discandium carbide (Sc2C) (P-3m1), (11-20) surface, 8.2 Å thick film | HSE06 | DOS within ~0.2 eV of E_F: 0.450 states/eV per atom
YSc2Pt9 (P4/mmm), Mn on the Sc site, site fraction 1/4 | r2SCAN | lattice parameter along the a axis: 4.014 angstrom | c-axis length: 12.00 angstrom | mean dopant-site bond length (CN = 12): 2.799 angstrom | lattice volume change on a per-atom basis: -0.684 %